When the (001) surface of MnFe3Al4 (P4/mmm) is calculated with r²SCAN, the surface energy σ is 2.32 J/m^2.
When Ni3Cu2Al (P-3m1, No. 164) is calculated with r²SCAN, the E_form is -0.23 eV atom⁻¹.
We ran the study of a defect (r2SCAN, against HSE06's band edges) on Mg_i in CaBi2O6 (P-31m, No. 162) and found that its defect formation energy at mid-gap under the most favorable growth conditions is -0.70 eV and its formation energy of the interstitial with the Fermi level at midgap, referenced to the pure element is -6.68 eV.
When Fe4Ni15Sn (P4/m, No. 83) is calculated with r²SCAN, the shear modulus is 99 GPa and the Young's modulus (Y) is 256 GPa.